DFT results

| Formula | Symmetry | Functional | Computed smallest direct gap [eV] | Hole mass (harmonic mean over directions) [m_e] |
|---|---|---|---|---|
| cubic NaSrZnBi | F-43m, #216 | HSEsol | 0.392 | 0.193 |